{"formula": "silicon", "case": "zinc–zinc defect pair (ZnSi–ZnSi), charge -1, spin 1/2, about C2h symmetry, nucleus: Si with 4 Si at 2.35 to 2.36 Å, 3.81 Å from the atom with the most spin, mean of 4 alike", "xc": "r2SCAN on HSE06 geometries", "remark": "probably depends on the cell's size; the isotropic part lacks core polarization", "Si-29 contact hyperfine constant [MHz]": -7.02, "axial spin-dipolar term b of the ²⁹Si A-tensor (A∥ = a_iso + 2b) [MHz]": -2.50}
{"formula": "β-silicon nitride", "case": "substitutional titanium on the silicon site (TiSi), charge -1, spin 1/2, about Cs symmetry, nucleus: Si with 4 N at 1.73 to 1.74 Å, 4.58 Å from the atom with the most spin", "xc": "DD-PBE0 on HSE06 geometries", "remark": "the isotropic part lacks core polarization", "Si-29 contact hyperfine constant [MHz]": -6.33, "axial spin-dipolar term b of the ²⁹Si A-tensor (A∥ = a_iso + 2b) [MHz]": -0.49}
{"formula": "4H-silicon carbide", "sg": "P63mc", "case": "arsenic–vacancy defect pair (AsSi–VSi), 4H polytype, charge -2, spin 1/2, on the quasi-cubic site of Si and the quasi-cubic site of Si, about C1 symmetry, nucleus: Si with 4 C at 1.83 to 1.91 Å, 1.83 Å from the atom with the most spin", "xc": "PBEsol on HSE06 geometries", "remark": "the isotropic part lacks core polarization", "Si-29 contact hyperfine constant [MHz]": 21.0, "axial spin-dipolar term b of the ²⁹Si A-tensor (A∥ = a_iso + 2b) [MHz]": 0.31}
{"formula": "quartz (silicon dioxide)", "sg": "P3221", "case": "substitutional nitrogen on the oxygen site (NO), charge 0, spin 1/2, about C1 symmetry, nucleus: Si with 3 O at 1.61 to 1.62 Å and 1 N at 1.70 Å, 1.7 Å from the atom with the most spin, mean of 2 alike", "xc": "r2SCAN on HSE06 geometries", "remark": "the isotropic part lacks core polarization", "Si-29 contact hyperfine constant [MHz]": 41.2, "axial spin-dipolar term b of the ²⁹Si A-tensor (A∥ = a_iso + 2b) [MHz]": -0.77}